isolated slab with 6 metal-atom layers built from bulk P42/nmc Hf0.5Zr0.5O2 in the (101) orientation, indexed on a 3.6 × 3.6 × 5.2 Å cell, Hf and Zr in alternate planes, bare, doped with 1 Y for Hf and 1 interstitial H per 45 Å² cell, dopants in the outermost cation layer by one-shot HSE06 on r2SCAN+rVV10 orbitals and geometries (remark: not checked against measurements) -> Y substitution energy, bixbyite Y2O3 and H2O in, monoclinic HfO2 out -1.832 eV per Y